DFT results

Crystal  Space group  System  Theory  Remark  Result
rhombohedral ZnSiN2  R3m, No. 160  -  PET-MAD-S 1.6+D3(BJ) (machine-learned potential)  without LO-TO splitting  maximum zone-center phonon frequency (no LO-TO splitting) 1024 1/cm
monoclinic MgCd2  C2/m, No. 12  -  r2SCAN  -  average DOS within approximately ±0.2 eV of the Fermi level 0.258 states/eV per atom
GeSi5N8  I-4  +3% biaxial strain in the (110) plane, other dimensions held  HSE06@PBE  -  theoretical electronic band gap 4.33 eV
SnSi3O8  P3  -  r2SCAN  -  me* 0.75 m0
monoclinic ordered Zr0.25Hf0.75Si  Pm, No. 6  -  PBE  -  density 8.868 g/cm^3; mean nearest-neighbor separation 2.595 Å; cell length a 5.265 Å; cell length b 3.793 Å; cell parameter along the c axis 6.930 Å; cell angle beta (conventional cell) 90.09 deg
BiSbS3  -  sheet  GLLB-SC  -  theoretical electronic band gap 1.43 eV
orthorhombic Eu3ReC7  Cmcm, No. 63  -  PBE+U  -  theoretical Eg sampled on the k-grid (possibly larger than the full-zone gap, set to 0 when less than 0.1 eV) 0.00 eV
tetragonal InGe  I-4m2, No. 119  -  r2SCAN  -  average DOS within approximately ±0.2 eV of the Fermi level 0.469 states/eV per atom; ⟨vF⟩ 10.38 10⁵ m/s